Simulation summary

β-Si3N4(0001) functionalized with NH2 at 6.0/nm² and NH at 6.0/nm², band of the N-H stretch of weakly hydrogen-bonded NH bonded to two Si (9 modes per cell), slab model with a cell area of 1.5 nm²
functional: DFT-PBEsol
remark: not checked against measurements
out-of-plane IR intensity per cell: 170 km/mol

amorphous SiO2 surface with 4.1 OH groups per nm², band of the symmetric C-H stretch of CH3 bonded to Si (one mode per cell) at the reacting site after the step O-H* + SiMe2(NMe2)2 → O-SiMe(NMe2)2* + CH4, slab model with a cell area of 1.5 nm²
functional: rev-vdW-DF2
remark: not checked against measurements; one small patch, and a learned potential made the glass; the product may have lower forms
out-of-plane IR intensity per cell: 0.7 km/mol

hydroxylated monoclinic HfO2(-111), with 2.3 terminal OH and 2.3 bridging OH per nm², band of the Hf-Cl stretch of Cl bonded to Hf (one mode per cell) at the reacting site after the step O-H* + O-HfCl3* → (O)2HfCl2* + HCl (earlier: HfCl4 binds at O-H and loses Cl as HCl), 1.3 nm² cell
functional: rev-vdW-DF2
remark: not checked against measurements; the product may have lower forms
out-of-plane IR intensity per cell: 10 km/mol

clean Si(001)-2×1, band of the antisymmetric Si-H stretch of SiH2 bonded to Si (one mode per cell) at the reacting site after the step Si2H6(g) → Si2H5* + H* (at the two atoms of one dimer (bare Si and bare Si)), 2.4 nm² cell
functional: DFT-PBEsol
remark: not checked against measurements; the product may have lower forms; rough, from few k-points
absolute IR intensity A per cell (E ∥ surface, both directions summed): 37 km/mol

fluorinated α-Al2O3(1-102), with 8.2 terminal F and 8.2 bridging F per nm², band of the Al-F stretch of F bonded to Al (the lower in wavenumber of 2 such; 9 modes per cell), slab model with a cell area of 1.2 nm²
functional: r2SCAN+rVV10
remark: not checked against measurements
out-of-plane IR intensity per cell: 0.1 km/mol

hydroxylated bixbyite In2O3(111), with 3.4 bridging OH per nm², band of the rock of CH3 bonded to Si (mixed with the antisymmetric Si-C stretch of CH3 bonded to Si; the 3rd highest in wavenumber of 3 such; 3 modes per cell) at the reacting site after the step O-H* + SiMe3(NMe2) → O-SiMe3* + HNMe2, 1.8 nm² cell
functional: r2SCAN+rVV10
remark: not checked against measurements; noisy force constants; the product may have lower forms
out-of-plane IR intensity per cell: 0.4 km/mol

AlN(10-10) with NH2 and H coadsorbed one per site on all first-layer Al and N atoms respectively, band of the antisymmetric Al-N stretch of NH bonded to three Al (mixed with the skeletal bend at NH bonded to three Al; one mode per cell) at the reacting site after the step N-H* + HfCl4 → N-HfCl3* + HCl, slab model with a cell area of 0.9 nm²
functional: DFT-PBEsol
remark: not checked against measurements; the product may have lower forms; less sure, as it couples to atoms that were held
out-of-plane IR intensity per cell: 0.2 km/mol